Computed values

[PBE] tetragonal Ba2SnTiO6 [P4/mmm, no. 123], ε_biax = -0.5% in the (110) plane (remark: doubtful): hole effective mass (harmonic mean over directions) = 1.154 m₀
[LDA] ordered Hf0.5Zr0.5Se2, sheet, uniaxially strained by +3% along a shortest lattice vector, transverse dimensions unchanged: hole effective mass (harmonic mean over directions) = 0.152 m₀, energy difference ΔE with respect to the unstrained lattice = 7.428 meV/atom, in-plane uniaxial stress (+ tensile, − compressive) = 2.056 N/m
[PBE] monoclinic Zr3TiO6Se2 [Pm, no. 6] (remark: doubtful): hole effective mass (harmonic mean over directions) = 0.607 m₀
[GLLB-SC] trigonal GeBi2Sb2Te7 [P3m1, no. 156]: hole effective mass (harmonic mean over directions) = 0.072 m₀
[rev-vdW-DF2] trigonal ZrTi2S6 [P-3m1, no. 164], keeping the ZrSn2S6 lattice: hole effective mass (harmonic mean over directions) = 0.768 m₀
[LDA] tetragonal ordered Sn0.2Si0.8C [I-4m2, no. 119], ε_biax = -0.75% in the (100) plane (remark: doubtful): hole effective mass (harmonic mean over directions) = 0.553 m₀
[PBE] CsBrF [I4/mmm], +1.5% biaxial strain in the (001) plane, other dimensions held (remark: doubtful): hole effective mass (harmonic mean over directions) = 3.200 m₀
[PBE] NaAgClBr [R3m]: hole effective mass (harmonic mean over directions) = 1.339 m₀, shear modulus (VRH average) = 4.21 GPa, polycrystalline Young's modulus (Hill) = 12.03 GPa, elastic stiffness coefficient c11 = 37.14 GPa, elastic stiffness coefficient c12 = 25.27 GPa
[r2SCAN] Al3GaAs4 [P-43m], +4.5% biaxial strain in the (111) plane: hole effective mass (harmonic mean over directions) = 0.194 m₀
[PBE] orthorhombic Ba2ZrTiO6 [Pmm2, no. 25] (remark: doubtful): hole effective mass (harmonic mean over directions) = 1.361 m₀
[PBE] orthorhombic Cd3HgS2Se2 [Pmm2, no. 25] (remark: doubtful: the gap is so narrow that the bands may be inverted): hole effective mass (harmonic mean over directions) = 0.103 m₀
[optB86b-vdW] W2S3Te [Pmn21]: hole effective mass (harmonic mean over directions) = 0.831 m₀